Computed values

tetradymite-type Sb2Te2Se (No. 166) by rev-vdW-DF2 -> magnetic moment 0.0 Bohr magnetons per atom
BaSnS3 (No. 62) by HSE06+D3 -> magnetic moment 0.0 Bohr magnetons per atom
ErAgO2 (No. 166) by HSE06 (remark: 4f moments left out) -> magnetic moment 0.0 Bohr magnetons per atom
SmTi4N6 (No. 12) by r²SCAN (remark: 4f moments left out) -> magnetic moment 0.0 Bohr magnetons per atom
TiV2O7 (Pa-3) by r²SCAN -> magnetic moment 0.0 Bohr magnetons per atom
Hf(CN2)2 (No. 60) by r²SCAN -> magnetic moment 0.0 Bohr magnetons per atom
Sc(OH)3 (No. 148) by r²SCAN -> magnetic moment 0.0 Bohr magnetons per atom
Ag5Te4 (I4/m) by r²SCAN+rVV10 -> magnetic moment 0.0 Bohr magnetons per atom
RbH2I3O9 (No. 1) by HSE06+D3 -> magnetic moment 0.0 Bohr magnetons per atom
PrNi2Sn2 (No. 139) by r²SCAN (remark: 4f moments left out) -> magnetic moment 0.0 Bohr magnetons per atom
MgGa2S4 (No. 15) by r²SCAN -> magnetic moment 0.0 Bohr magnetons per atom
SnS2 (No. 227) by HSE06 -> magnetic moment 0.0 Bohr magnetons per atom
La3ZrO (No. 221) by PBEsol -> magnetic moment 0.0 Bohr magnetons per atom
BiCo2O6 (No. 162) by r²SCAN (remark: the magnetic order is undecided) -> magnetic moment 0.2 Bohr magnetons per atom
B2 HfRu by r²SCAN -> magnetic moment 0.0 Bohr magnetons per atom
K2AgIrBr6 (No. 164) by r²SCAN+rVV10 -> magnetic moment 0.0 Bohr magnetons per atom
chalcopyrite-type LiPN2 by r²SCANh -> magnetic moment 0.0 Bohr magnetons per atom
LiVCl4 (No. 13) by r²SCAN+rVV10 (remark: the magnetic order is undecided) -> magnetic moment 0.3 Bohr magnetons per atom
ThAsS (No. 129) by rev-vdW-DF2 -> magnetic moment 0.0 Bohr magnetons per atom
Cu2Sn (No. 129) by vdW-DF3-opt2 -> magnetic moment 0.0 Bohr magnetons per atom
beta-TaON (P21/c) by rev-vdW-DF2 -> magnetic moment 0.0 Bohr magnetons per atom
CuGaTeS (No. 9) by HSEsol -> magnetic moment 0.0 Bohr magnetons per atom
Sr4V2O9 (No. 165) by r²SCAN -> magnetic moment 0.0 Bohr magnetons per atom
ScNiAl2 (No. 63) by r²SCAN -> magnetic moment 0.0 Bohr magnetons per atom
SrTi2As2O (No. 123) by PBEsol -> magnetic moment 0.0 Bohr magnetons per atom
Sr2Sc2(B2O5)(BO3)2 (No. 2) by r²SCAN+rVV10 -> magnetic moment 0.0 Bohr magnetons per atom
Ga2AlTe3 (No. 12) by r²SCAN+rVV10 -> magnetic moment 0.0 Bohr magnetons per atom
Y4Te7 (P-42m) by r²SCAN+rVV10 -> magnetic moment 0.0 Bohr magnetons per atom
Dy5Ru2Bi (I4/mcm) by r²SCAN (remark: 4f moments left out) -> magnetic moment 0.0 Bohr magnetons per atom
Ni2Mn3O8 (R-3m) by r²SCAN+U -> magnetic moment 0.7 Bohr magnetons per atom
SrCdS2 (No. 62) by r²SCAN -> magnetic moment 0.0 Bohr magnetons per atom
YMgAl (No. 189) by r²SCAN -> magnetic moment 0.0 Bohr magnetons per atom